DFT results

crystal & system & method & remark & result \\
\hline
an isolated pair of neutral S and V atoms & lowest electronic state found, relative to the separate atoms & scalar-relativistic r²SCAN & not checked against measurements; r2SCAN's free V atom has a configuration that isn't the lowest in CCSD(T) & E$_{int}$ at R = 0.8 Å 179.8 eV; E$_{int}$ at R = 0.9 Å 107.5 eV; E$_{int}$ at R = 1 Å 65.65 eV; E$_{int}$ at R = 1.1 Å 41.57 eV; E$_{int}$ at R = 1.2 Å 26.27 eV; E$_{int}$ at R = 1.3 Å 15.55 eV \\
B–Ta pair (neutral atoms, isolated) & lowest electronic state found, relative to the separate atoms & scalar-relativistic ωB97M-V & not checked against measurements; lacks spin-orbit coupling, which matters here & E$_{int}$ at R = 1.3 Å 7.120 eV; E$_{int}$ at R = 1.4 Å 3.031 eV; E$_{int}$ at R = 1.5 Å 0.937 eV; E$_{int}$ at R = 1.6 Å -0.675 eV; E$_{int}$ at R = 1.8 Å -2.078 eV \\
Ru–Tl pair (neutral atoms, isolated) & lowest electronic state found, relative to the separate atoms & scalar-relativistic r²SCAN & not checked against measurements; lacks spin-orbit coupling, which matters here & E$_{int}$ at R = 1.1 Å 186.7 eV; E$_{int}$ at R = 1.2 Å 122.2 eV; E$_{int}$ at R = 1.3 Å 80.36 eV; E$_{int}$ at R = 1.4 Å 52.78 eV; E$_{int}$ at R = 1.5 Å 34.52 eV; E$_{int}$ at R = 1.6 Å 22.38 eV \\
Li–Cl pair (neutral atoms, isolated) & lowest electronic state found, relative to the separate atoms & scalar-relativistic ωB97M-V & not checked against measurements & E$_{int}$ at R = 0.05 Å 10455.5 eV; E$_{int}$ at R = 0.07 Å 6682.0 eV; E$_{int}$ at R = 0.1 Å 3985.2 eV; E$_{int}$ at R = 0.125 Å 2810.6 eV; E$_{int}$ at R = 0.15 Å 2085.4 eV; E$_{int}$ at R = 0.2 Å 1278.9 eV \\
an isolated pair of neutral N and Lu atoms & lowest electronic state found, relative to the separate atoms & scalar-relativistic ωB97M-V & not checked against measurements & E$_{int}$ at R = 0.2 Å 7934.8 eV; E$_{int}$ at R = 0.25 Å 4821.5 eV; E$_{int}$ at R = 0.3 Å 3133.9 eV; E$_{int}$ at R = 0.35 Å 2106.0 eV; E$_{int}$ at R = 0.4 Å 1449.3 eV; E$_{int}$ at R = 0.45 Å 1024.1 eV \\
an isolated pair of neutral Br and Ta atoms & lowest electronic state found, relative to the separate atoms & scalar-relativistic CCSD(T) & not checked against measurements; lacks spin-orbit coupling, which matters here; less sure, as one determinant describes the pair poorly & E$_{int}$ at R = 1.8 Å 2.747 eV; E$_{int}$ at R = 2 Å -1.652 eV; E$_{int}$ at R = 2.2 Å -3.284 eV \\
Na–Sc pair (neutral atoms, isolated) & lowest electronic state found, relative to the separate atoms & scalar-relativistic LDA & not checked against measurements & E$_{int}$ at R = 1.5 Å 7.977 eV; E$_{int}$ at R = 1.6 Å 5.348 eV; E$_{int}$ at R = 1.8 Å 2.458 eV; E$_{int}$ at R = 2 Å 1.061 eV; E$_{int}$ at R = 2.2 Å 0.288 eV; E$_{int}$ at R = 2.4 Å -0.156 eV \\
P–Ta pair (neutral atoms, isolated) & lowest electronic state found, relative to the separate atoms & scalar-relativistic LDA & not checked against measurements; lacks spin-orbit coupling, which matters here & E$_{int}$ at R = 1.5 Å 8.273 eV; E$_{int}$ at R = 1.6 Å 2.472 eV; E$_{int}$ at R = 1.8 Å -3.667 eV; E$_{int}$ at R = 2 Å -5.703 eV \\